DFT results

At the r2SCAN level, Ru2SrO6 (#162) shows a bulk modulus of 104 GPa.
At the r2SCAN level, NbZrSrBaO6 (#216) shows a bulk modulus of 175 GPa.
At the r2SCAN level, iron telluride (#67) shows a bulk modulus of 16 GPa.
At the r2SCAN level, Zr5Si2C2N6 (#166) shows a bulk modulus of 248 GPa.